| compound | system | method | remark | result |
|---|---|---|---|---|
| SiO2 (amorphous, densified) | one HCl molecule, site of lowest insertion energy in one supercell, nearest atom of the unperturbed glass 2.73 Å from its center, tightest contact H–O 1.70 Å, thermal motion neglected | r2SCAN+rVV10 | the glass is a bond-switching model; for the intact gas, which may also react with the glass | highest harmonic frequency of the guest (host atoms fixed) 2550 1/cm; 2nd highest harmonic frequency from the guest-only partial Hessian 620 1/cm; ω_harm of the guest (3rd highest mode, fixed host) 370 1/cm; harmonic vibrational frequency of the guest's 4th highest mode with the glass atoms frozen 170 1/cm; harmonic vibrational frequency of the guest's 5th highest mode with the glass atoms frozen 150 1/cm; harmonic vibrational frequency of the guest's 6th highest mode with the glass atoms frozen 120 1/cm |
| amorphous InGaZnO4 with a low mass density of 5.24 g cm⁻³ | O atom (bonded to 3 In; 2.48 Å from the defect) at interstitial H (charge +1; as a hydroxyl; nearest metals Zn at 2.4 Å, In at 2.6 Å, Zn at 2.6 Å, Zn at 2.8 Å and In at 2.9 Å) | LAK on r2SCAN geometries | such values missed their lab check; a learned potential made the glass | C_Q (e²qQ/h) of ¹⁷O 4.28 MHz |
| a free-standing (101) film of 8 cation layers cut from polar orthorhombic (Pca21) HfO2 | polar axis c, with 3 NH3 taken up on each face per 36 Å² cell | r2SCAN+rVV10 | not checked against measurements; it may have no barrier to the lower form; only metastable | ECoN in cation layer 1 (numbered from the positive face of the polarization) 6.3; ECoN in cation layer 2 (numbered from the positive face of the polarization) 6.7; ECoN in cation layer 3 (numbered from the positive face of the polarization) 6.7; ECoN in cation layer 4 (numbered from the positive face of the polarization) 6.6; ECoN in cation layer 5 (numbered from the positive face of the polarization) 6.5; ECoN in cation layer 6 (numbered from the positive face of the polarization) 6.5 |
| the reaction Ru(CH2CHCHCH2)* + O* → Ru(CH2CHCHCH)* + OH* on Ru(10-15) | - | r2SCAN+rVV10//rev-vdW-DF2 | the same calculation in rev-vdW-DF2 missed its lab check | ΔE‡ from the separately adsorbed reactants 2.03 eV |